Calculated properties

Task: estimate the HSE06-D3(BJ)//r²SCAN+rVV10 result for a neutral Sn atom on Ga's site in H-covered GaN(000-1) (H on three top atoms in four, 1.05 nm² cell) (remark: r2SCAN+rVV10 missed its lab check; its electronic state is in doubt; the polar slab has an unscreened field).
Answer: ΔE_seg from layer 6 to layer 2, negative when the atom prefers layer 2 0.00 eV and ΔE_seg (L6 → L4), <0 favourable -0.14 eV